Q: What does r2SCAN give for a vacancy of O next to interstitial H in Cu2O [Pn-3m] (charge +1, D2d but nearly Td symmetry) (remark: the H fills the vacancy)?
A: The average distance between the defect H and its 4 neighbouring Cu atoms in a supercell of 72 lattice sites sampled at a single k-point is 1.629 angstrom and the net spin magnetic moment is 0 μ_B.